First-principles data

## antimony substituted on an Si site at the coincidence interface of tetragonal MoSi2(110) with titanium(0001), one solute atom per 0.71 nm², with Ti strained 2.8% and 2.5% to fit a 4:9 surface-cell match at 0.1° rotation
DFT (r2SCAN) results
remark: not checked against measurements; an idealized interface, with no sites tried inside the Ti; a lower structure may exist; a lower, rearranged form isn't counted; the conductor would break within itself first
segregation energy to the Ti free surface created by fracture, relative to a substitutional solute in bulk MoSi2 (negative if bound): -2.87 eV

## amorphous phase of In-Ga-Zn-O with 1:4:1 cation stoichiometry, O atom (of a hydroxyl; neighbours Ga at 1.87 Å (which has 4 O), Ga at 2.15 Å (5 O), In at 2.34 Å (6 O); H at 0.995 Å; 1.0 Å from the defect) at interstitial H (charge +1; as a hydroxyl; nearest metals Ga at 2.2 Å, Zn at 2.4 Å, Ga at 2.7 Å, In at 2.8 Å and In at 2.9 Å)
DFT (r2SCAN) results
remark: such values missed their lab check; a learned potential made the glass; the sign means little, as η is near 1
¹⁷O C_Q: 4.29 MHz
quadrupolar asymmetry: 0.90

## a 6-atom Sn cluster on bare Ge(100), with buckled dimers (p(2×2)), lowest form found, unreacted with the surface
rev-vdW-DF2 results
remark: the same calculation in r2SCAN+rVV10 missed its lab check; a larger cell may hold a lower, longer shape; rests on an intact structure that is metastable against reacting with the surface; the flat form isn't level
Eb = [n E_adatom/slab − E_cluster/slab − (n − 1) E_slab]/n: 0.29 eV
energy cost of splitting off one atom as an isolated adatom: 0.18 eV
fragmentation energy into adsorbed clusters of 4 and 2 atoms: -0.13 eV
fragmentation energy into adsorbed clusters of 3 and 3 atoms: -0.16 eV

## gas-phase dissociative ionization e⁻ + LaCp2H → LaCpH + Cp⁺ + 2 e⁻
ωB97M-V//ωB97X-D3(BJ) results
remark: not checked against measurements
thermochemical threshold at 0 K: 12.78 eV

## hydroxylated (-111)-oriented monoclinic HfO2 surface with 2.3 × 10¹⁴ terminal and 2.3 × 10¹⁴ bridging OH per cm², band of the antisymmetric C-H stretch of CH2 bonded to Al and C (mixed with the antisymmetric C-H stretch of CH3 bonded to C; one mode per cell) at the reacting site after the step O-H* + AlEt3 → O-AlEt2* + C2H6, A_cell = 1.3 nm²
rev-vdW-DF2 results
remark: the product may have lower forms
mean length of the bonds involved in the stretch: 1.107 angstrom

## amorphous InZnO_x (In/Zn = 2/1), In atom (bonded to 5 O; to 6 O without the defect; 3.78 Å from the defect) at an O vacancy (charge +2; the missing O was bonded to 3 In; nearest metals In at 2.0 Å, In at 2.0 Å, In at 2.2 Å, In at 3.4 Å and In at 3.4 Å)
DFT (r2SCAN) results
remark: not checked against measurements; a learned potential made the glass; without the cell's charged background, about 0.2 eV higher per unit of positive charge; with the core hole its sign may differ
In 1s binding energy shift in the initial-state approximation, relative to the In mean in the pristine film: -0.04 eV
initial-state In 1s core-level binding energy shift relative to the same atom in the defect-free structure: 0.18 eV

## F_O in amorphous In-Ga oxide (In:Ga = 1:1), on a threefold-coordinated O site with Ga (1.84, 1.84 Å) and In (2.18 Å) neighbors in the pristine host
DD-PBE0 results
remark: a learned potential made the glass; not checked against measurements; one site in one model; one of its charges may have a lower form; includes a lasting rearrangement of the glass
trap depth Ec − Et (1+/1-): -0.31 eV

## an O vacancy near the interface of amorphous Al2O3 on ZnO(11-20), 3.8 Å into the ZnO from interface 1, at a site bonded to 4 Zn
DFT (r2SCAN) results
remark: one site in one model; shallow levels aren't counted
lowest-energy charge state with the Fermi level at the ZnO valence band edge: 2 e
lowest-energy charge state with the Fermi level at the ZnO CBM: 0.00 e

## aqueous deprotonation with ligand loss [Sn(HSO4)(H2O)4]⁺ → [Sn(SO4)(H2O)3] + H2O + H⁺, ligand, in any protonation state: sulfate
ωB97M-V/SMD//B3LYP-D4 with no outer waters and a literature proton hydration energy results
remark: this method missed its lab check; the method's mean absolute error on like measurements is 4.1 log units
acid dissociation constant (pKa) at 25 °C: -8.4
ΔG° of reaction at 25 °C: -47.7 kJ mol⁻¹

## parallel heterobilayer of MgBr2 on GaSe with AbbA BcA stacking, stacking listed bottom to top, anions in uppercase, layers strained to a common in-plane lattice constant
optB86b-vdW results
remark: not checked against measurements
electrostatic potential jump from the vacuum below to the vacuum above: 110.3 mV
ω_shear (rigid layers): 13.6 cm-1
rigid-layer breathing mode frequency: 28.4 cm-1

## amorphous In-Ga-Zn oxide (In:Ga:Zn = 4:1:1), In atom (with a share of the trapped electrons; neighbours O at 2.09, 2.18, 2.19 and 2.43 Å; nearest metal Zn at 2.64 Å; 1.78 Å from the defect) at an O vacancy with one H 3.6 Å away (charge -1; as H on metal; the missing O was bonded to 2 In, 1 Ga and 1 Zn; the metals nearest to the vacant site are Zn at 1.8 Å, In at 1.8 Å, Zn at 2.5 Å, In at 2.7 Å and In at 3.5 Å)
r2SCAN ΔSCF results
remark: not checked against measurements; a learned potential made the glass; it may ionize in a larger cell; metals trap two of the electrons, and in HSE06 such forms are almost never as stable as charge +1; without the cell's charged background, about 0.2 eV higher per unit of positive charge
ΔBE(In 3d) relative to the In mean in the defect-free film: -0.50 eV

## Si28B24N54C8H10 model of amorphous SiBCN with 8 at.% hydrogen, one NO molecule, lowest-energy interstitial site of one cell, centre 2.88 Å from the nearest pristine host atom, shortest nonbonded contact N···N 2.73 Å
rev-vdW-DF2 on r2SCAN+rVV10 geometries results
remark: not checked against measurements; the glass is a bond-switching model; bonds of the glass change; the search can miss sites where the gas takes an electron or reacts; for the intact gas, which may also react with the glass; counted from a lower form of the glass
dissolution energy (referenced to the free gas, negative if favorable): -0.50 eV

## reactant complex of the gas-phase reaction MoH2Cp2 + Si(CH3)(OSiH3)3 → MoH2(CH3)Cp + Si(OSiH3)3(cyclo[CHCHCHCHCH]), singlet; second reactant: a molecular model of a methyl; surface modeled: a low-k organosilicate
ωB97X-D3(BJ) results
distance between the Mo and C atoms whose bond is broken in the reaction: 2.22 angstrom
bond order (Mayer) of the Mo–C bond broken on going from reactants to products: 2.48
distance between the Si and C atoms whose bond is broken in the reaction: 1.84 angstrom
bond order (Mayer) of the Si–C bond broken on going from reactants to products: 1.22
distance between the Mo and C atoms that become bonded in the reaction: 4.25 angstrom
MBO of the Mo–C bond that forms in the reaction: 0.00

## a Si dangling bond (backed by three N) with added S near the interface of SiO2 on Si3N4, 6.8 Å into the amorphous Si3N4 from interface 1
hybrid DFT (HSE06) results
remark: one site in one model; the passivant also bonds to other atoms; this method missed its lab check
isotropic N-14 hyperfine coupling constant of the atom with the largest spin density, charge state -2: 75.2 MHz

## bilayer of GaSe-type GaInS2 (S-In-Ga-S from the bottom) on ZrS2 sliding from AbC AccA to AbC BaaB stacking, stacking listed bottom to top, anions in uppercase, layers strained to a common in-plane lattice constant
r2SCAN+rVV10 results
remark: not checked against measurements; the shear stress is rough
ideal interlayer shear strength for sliding from AbC AccA stacking: 339 MPa

## initially clean Cu(110) with 1.4 N atoms added per nm², recoil ejection of N from the surface, single recoil event of 4.789 eV, outermost N knocked outward at 0° to the surface normal, 5 N-Cu bonds to the substrate, 0.72 nm² supercell at 0 K
r2SCAN molecular dynamics results
N rise (t = 6.83 fs): 0.54 angstrom
N rise (t = 14.98 fs): 1.06 angstrom
N rise (t = 26.64 fs): 1.58 angstrom
N rise (t = 40.11 fs): 2.01 angstrom
N rise (t = 62.56 fs): 2.54 angstrom

## AlH2(iPr-amd) adsorbed on Al-terminated NiAl(100), iPr-amd: N,N'-diisopropylacetamidinate
optB88-vdW//rev-vdW-DF2 results
remark: the same calculation in rev-vdW-DF2 missed its lab check; some starts fell apart, so it may be short-lived
ΔE_ads (negative for stable adsorption): -3.15 eV
formation energy referenced to solid Al and gas-phase CH4, NH3 and H2: 2.78 eV

## lone Ta adatom on 1.5% biaxially compressed Pt(111)
RPBE results
remark: the same calculation in r2SCAN+rVV10 missed its lab check on metal adatoms
Eb of the adatom relative to the free atom (negative = bound): -7.236 eV

## H atom in an interstitial position near the boundary between orthorhombic Hf0.5Zr0.5O2(100) and amorphous Al2O3, on the a-Al2O3 side, 3.5 Å from interface 1, bonds: 1 O at charge +1, 2 Al at charge -1
hybrid DFT (HSE06) results
remark: one site in one model; its depth differs with its charge; this method missed its lab check
(+1/-1) charge transition level above the VBM of orthorhombic Hf0.5Zr0.5O2: 4.14 eV
ε(+1/-1) below the CBM of orthorhombic Hf0.5Zr0.5O2: 1.43 eV
Et − Ev (+1/-1), a-Al2O3: 3.68 eV
E_CBM(a-Al2O3) − ε(+1/-1): 1.76 eV

## t-tellurium, palladium interstitial (Pd_{i})
r2SCAN+rVV10 with HSE06 band edges results
remark: a lower state may be missing; a further charge may be stable; a charge may not be stable; this method missed its lab check
highest stable charge state: 2 e
minimum stable charge state: 0.00 e

## monoclinic ZrO2 in P21/c, Ga on Zr's site next to Ga on Zr's site, charge -1, spin 1/2, about C1 symmetry, nucleus: Ga with 6 O at 1.93 to 2.07 Å, part of the defect, 1.98 Å from the atom with the most spin
DD-PBE0 on HSE06 geometries results
remark: this charge is never the stable one; the isotropic part lacks core polarization
isotropic hyperfine parameter a(⁶⁹Ga): -71.1 MHz
dipolar hyperfine coupling T(⁶⁹Ga) (A∥ = A_iso + 2T): -0.69 MHz

## elementary step SiH2Cl2* → SiH2Cl* + Cl* on NiSi(111) (Ni/Si termination) precovered with 1.9 cyclopentadienyl (Cp) per nm², lateral cell area: 1.54 nm²
optB88-vdW//rev-vdW-DF2 results
remark: the same calculation in rev-vdW-DF2 missed its lab check on clean surfaces' barriers; getting through the layer probably has a higher barrier; only an estimate, as no saddle converged; the clean surface's cell may differ in width; the clean surface's value is doubtful; it binds differently on the clean surface
difference in gas-referenced transition-state energy between the covered and clean surfaces (covered − clean): -0.32 eV

## near-interfacial V_O defect containing 2 added H atoms, a-HfO2 on a-Al2O3, z = 0.1 Å into amorphous Al2O3, with z = 0 at interface 1
hybrid DFT (HSE06) results
remark: one site in one model; one charge is only metastable; the passivant doesn't stay bonded at the defect; the defect moves or rebonds away from this site; a nearby site is lower; a lower state of another sort isn't counted; its depth differs with its charge; this method missed its lab check
Et − Ev (+4/+3), a-HfO2: 5.97 eV

## Mo(PF3)6* on tetragonal MoSi2(110) (Mo/Si termination)
optB88-vdW//rev-vdW-DF2 results
remark: the same calculation in rev-vdW-DF2 missed its lab check on binding energies
Gibbs free energy change on adsorption (harmonic) at 200 °C and 10 Pa: 0.60 eV
Gibbs free energy change on adsorption (harmonic) at 300 °C and 10 Pa: 0.87 eV
Gibbs free energy change on adsorption (harmonic) at 400 °C and 10 Pa: 1.15 eV

## surface-hydroxylated anatase TiO2(001) (4.7 OH_t/nm²), surface O atom (bonded to O and 2 Ti; 1.3 Å below the adsorbate-free surface's top heavy atom) beside reacted F2 (split into 2 × F (on Ti)), θ = 0.78 nm⁻²
r2SCAN ΔSCF on r2SCAN+rVV10 geometries results
remark: its lab check passed, but had no case like this; the real surface's full reconstruction is left out; other products may be lower
initial-state O 1s chemical shift referenced to the substrate signal: 2.36 eV

## gaseous Co(MeCp)(C4H6), name: (butadiene)(methylcyclopentadienyl)cobalt
r2SCAN-D4//ωB97X-D3(BJ) results
remark: not checked against measurements; the double hybrid and the other functionals disagree
vertical ionization potential: 6.68 eV
adiabatic ionisation potential (AIP): 6.34 eV

## molybdenum phosphide in P-6m2, #187, O trapped at a vacancy of Mo, O adjacent to 2 Mo and 4 P
r2SCAN+rVV10 on rescaled r2SCAN geometries results
remark: not checked against measurements
interstitial O–vacancy binding energy without zero-point correction (positive = attractive): 0.93 eV
O–vacancy binding energy (relative to interstitial O, positive for attraction, with r2SCAN ZPE correction): 0.95 eV

## α-quartz SiO2 in P3221, C on Si's site next to Ge on Si's site, net spin 1 μB at charge -1 and 0 μB at charge -2
DFT (r2SCAN) results
remark: one charge is never the lowest (negative U); the same atoms are lower as another defect; such energies were too low in their lab check
vertical photoionisation energy for electron release from charge state -2: 2.95 eV
vertical PL energy, valence band hole captured by the defect at q = -2: 3.66 eV

## (Zn, Si)-codoped w-Al0.67Sc0.33N with Zn on 2.08% and Si on 2.08% of cation sites, unstressed, one Al30Sc16SiZnN48 SQS, +P to −P along the lowest unconstrained path located, 48 f.u. switched
HSE06 on r2SCAN+rVV10 geometries results
calculated band-gap energy (at the transition state): 4.01 eV

## scandium and molybdenum co-doped tetragonal-phase ZrO2 (P42/nmc), at 12.5% and 6.25% of cation sites, respectively, zero external stress, random alloy modelled by one Zr26Sc4Mo2O64 SQS
DFT (r2SCAN) results
remark: not checked against measurements
calculated band-gap energy (counting any defect levels): 2.63 eV

## bimolecular gas-phase abstraction step Cl + Ga(C2H5)3 → Ga(CH3CH)(C2H5)2 + HCl
transition-state theory with Eckart tunneling on r2SCAN-D4//ωB97X-D3(BJ) results
remark: in ωB97M-V at 300 °C it's limited by collisions, so only an upper bound; overstated, as the saddle lies below the reactants; the pair may be trapped as a complex
log10 k at 100 °C (high-pressure limit, k in cm³ molecule⁻¹ s⁻¹): -9.4
log10 k at 200 °C (high-pressure limit, k in cm³ molecule⁻¹ s⁻¹): -9.3
log10 k at 300 °C (high-pressure limit, k in cm³ molecule⁻¹ s⁻¹): -9.3
log10 k at 400 °C (high-pressure limit, k in cm³ molecule⁻¹ s⁻¹): -9.3

## aqueous species Zr(C3H4O3)(H2O)6²⁺, square antiprismatic, singlet, ligand bound by 1 alcohol O and 1 carboxyl O; ligand, in any protonation state: L-lactate
B3LYP-D4/C-PCM with 12 explicit outer waters results
mean Zr–O(alcohol) bond length: 2.031 angstrom
Zr–O(ligand carboxyl) bond distance (mean): 2.176 angstrom
mean zirconium–oxygen distance for inner-sphere water ligands: 2.280 angstrom
number of H-bonds donated by the solute to the outer waters: 11
H-bond count with outer waters (solute as acceptor): 3